Computed values

When CH3CH(CH3)NCHCH3(ads) → CH3CH(CH3)NCCH3(ads) + H(ads) on Al/Cu-terminated θ-CuAl2(101) is calculated with rev-vdW-DF2, the C-H distance in the transition state (breaking bond) is 1.54 Å, the magnitude of the transition state's imaginary frequency (rigid slab) is 919 cm-1, the net Bader charge on the adsorbate in the transition state is -1.28 e and the zero-point correction to the forward barrier is -0.17 eV. We ran rev-vdW-DF2 on the reaction Zr(CH3O)(MeCp)2(CH3)* → Zr(cyclo[C(CH3)CHCCHCH])(CH3O)(MeCp)(CH3)* + H* on Al-terminated D023-ZrAl3(110) and found that its C-H distance in the transition state (breaking bond) is 1.44 Å, its magnitude of the transition state's imaginary frequency (rigid slab) is 1179 cm-1, its net Bader charge on the adsorbate in the transition state is -1.14 e and its zero-point correction to the forward barrier is -0.19 eV. We ran rev-vdW-DF2 on the reaction IrCp(CO)2* + O* → Ir(cyclo[CCHCHCHCH])(CO)2* + OH* on Ir(111) precovered with 5.0 O per nm² (1.61 nm² cell) and found that its C-H distance in the transition state (breaking bond) is 1.31 Å, its H-O distance in the transition state (forming bond) is 1.30 Å, its magnitude of the transition state's imaginary frequency (rigid slab) is 1258 cm-1, its net Bader charge on the adsorbate in the transition state is -0.58 e and its zero-point correction to the forward barrier is -0.14 eV. We ran rev-vdW-DF2 on the reaction Ru(acac)2(CO)2* + O* → Ru(CH3C(O)CHC(CH2)O)(acac)(CO)2* + OH* on Ru(10-15) precovered with 5.9 O per nm² (1.69 nm² cell, acac: acetylacetonate) (remark: the layer rearranges into a higher form than its reference, and a lower one may exist; the search may have missed a lower arrangement of the layer) and found that its C-H distance in the transition state (breaking bond) is 1.42 Å, its H-O distance in the transition state (forming bond) is 1.16 Å, its magnitude of the transition state's imaginary frequency (rigid slab) is 964 cm-1, its net Bader charge on the adsorbate in the transition state is -1.44 e and its zero-point correction to the forward barrier is -0.16 eV. When the reaction Mo((CH3)3CN)2Cl2* → Mo(CH3C(CH2)(CH3)N)((CH3)3CN)Cl2* + H* on Mo(110) precovered with 9.1 CO per nm² (1.75 nm² cell) is calculated with rev-vdW-DF2 (remark: the surface itself rearranges; the layer rearranges into a higher form than its reference, and a lower one may exist), the C-H distance in the transition state (breaking bond) is 1.50 Å, the magnitude of the transition state's imaginary frequency (rigid slab) is 1085 cm-1, the net Bader charge on the adsorbate in the transition state is -1.44 e and the zero-point correction to the forward barrier is -0.18 eV. We ran rev-vdW-DF2 on N(CH3)3* dissociating to CH3N(CH2)CH3* + H* on Al/Cu-terminated η2-CuAl(001) (b < c < a) and found that its C-H distance in the transition state (breaking bond) is 1.58 Å, its magnitude of the transition state's imaginary frequency (rigid slab) is 1292 cm-1, its net Bader charge on the adsorbate in the transition state is -0.66 e and its zero-point correction to the forward barrier is -0.20 eV. When the reaction Ni(CH2CHCH2)(Cp)* → Ni(CH2CHCH)(Cp)* + H* on Ni-terminated δ-Ni2Si(100) (axes b < a < c) precovered with 2.9 N(CH3)2 per nm² (1.05 nm² cell) is calculated with rev-vdW-DF2 (remark: the surface itself rearranges; the layer rearranges into a higher form than its reference, and a lower one may exist), the C-H distance in the transition state (breaking bond) is 1.92 Å, the magnitude of the transition state's imaginary frequency (rigid slab) is 508 cm-1, the net Bader charge on the adsorbate in the transition state is -0.72 e and the zero-point correction to the forward barrier is -0.12 eV. We ran rev-vdW-DF2 on the reaction Ru(acac)3* → Ru(CH3C(O)CC(CH3)O)(acac)2* + H* on Al-terminated RuAl(100) precovered with 22.3 Ru per nm² (1.61 nm² cell, acac: acetylacetonate) (remark: the search may have missed a lower arrangement of the layer) and found that its C-H distance in the transition state (breaking bond) is 1.54 Å, its magnitude of the transition state's imaginary frequency (rigid slab) is 1023 cm-1, its net Bader charge on the adsorbate in the transition state is -1.67 e and its zero-point correction to the forward barrier is -0.22 eV. When the reaction CH3CHC* → CH2CHC* + H* on Pt(111) is calculated with rev-vdW-DF2, the C-H distance in the transition state (breaking bond) is 1.67 Å, the magnitude of the transition state's imaginary frequency (rigid slab) is 653 cm-1, the net Bader charge on the adsorbate in the transition state is 0.00 e and the zero-point correction to the forward barrier is -0.17 eV. When the bond scission of adsorbed CHCHCHCHCHCH that gives CHCHCHCCHCH* and H* on rhodium (100) is calculated with rev-vdW-DF2, the C-H distance in the transition state (breaking bond) is 1.61 Å, the magnitude of the transition state's imaginary frequency (rigid slab) is 766 cm-1, the net Bader charge on the adsorbate in the transition state is -0.58 e and the zero-point correction to the forward barrier is -0.13 eV. When the reaction Hf(CH3)2Cp2* → Hf(CH2)(CH3)Cp2* + H* on Si-terminated HfSi(210) (axes b < c < a) is calculated with rev-vdW-DF2, the C-H distance in the transition state (breaking bond) is 1.70 Å, the magnitude of the transition state's imaginary frequency (rigid slab) is 1055 cm-1, the net Bader charge on the adsorbate in the transition state is -0.60 e and the zero-point correction to the forward barrier is -0.17 eV. When the reaction Sc(acac)3* → Sc(CH3C(O)CHC(CH2)O)(acac)2* + H* on Al/Sc-terminated Al3Sc(111) precovered with 3.4 C2H5 per nm² (2.03 nm² cell, acac: acetylacetonate) is calculated with rev-vdW-DF2, the C-H distance in the transition state (breaking bond) is 1.53 Å, the magnitude of the transition state's imaginary frequency (rigid slab) is 1215 cm-1, the net Bader charge on the adsorbate in the transition state is -2.96 e and the zero-point correction to the forward barrier is -0.18 eV. We ran rev-vdW-DF2 on the reaction CHCHCHCHCCH* → CHCCHCHCCH* + H* on W(110) and found that its C-H distance in the transition state (breaking bond) is 1.46 Å, its magnitude of the transition state's imaginary frequency (rigid slab) is 664 cm-1, its net Bader charge on the adsorbate in the transition state is -2.48 e and its zero-point correction to the forward barrier is -0.10 eV. When the reaction Ni(Me-amd)2* → Ni(CH3NC(CH3)NCH2)(Me-amd)* + H* on Al/Ni-terminated NiAl(110) precovered with 11.0 H per nm² (1.64 nm² cell, Me-amd: N,N'-dimethylacetamidinate) is calculated with rev-vdW-DF2, the C-H distance in the transition state (breaking bond) is 2.15 Å, the magnitude of the transition state's imaginary frequency (rigid slab) is 439 cm-1, the net Bader charge on the adsorbate in the transition state is -1.81 e and the zero-point correction to the forward barrier is -0.18 eV. When Ti(CH3)2(ads) → Ti(CH2)(CH3)(ads) + H(ads) on C54-TiSi2(131) (Si/Ti termination, a < b < c) is calculated with rev-vdW-DF2 (remark: the barrier may be too low, as DFT didn't follow the whole path), the C-H distance in the transition state (breaking bond) is 1.69 Å, the magnitude of the transition state's imaginary frequency (rigid slab) is 980 cm-1, the net Bader charge on the adsorbate in the transition state is -0.15 e and the zero-point correction to the forward barrier is -0.15 eV. When CH3C(CH3)NCCHN(a) → CH3C(CH2)NCCHN(a) + H(a) on CoSi2(110)-Co/Si is calculated with rev-vdW-DF2, the C-H distance in the transition state (breaking bond) is 1.63 Å, the magnitude of the transition state's imaginary frequency (rigid slab) is 641 cm-1, the net Bader charge on the adsorbate in the transition state is -2.40 e and the zero-point correction to the forward barrier is -0.14 eV.